Calculated properties

With PBEsol ΔSCF on r2SCAN geometries, we obtain for a substitutional In impurity next to interstitial Cu (In_Si–Cu_i) in c-elemental silicon (charge 0, atom: Cu with 9 Si at 2.41 to 2.85 Å and 1 In at 2.69 Å, part of the defect) (remark: such values missed their lab check, which had only other elements; one k-point can split like atoms by about 0.3 eV) a Cu 2p binding energy minus that of interstitial copper in charge state +1 of -0.48 eV.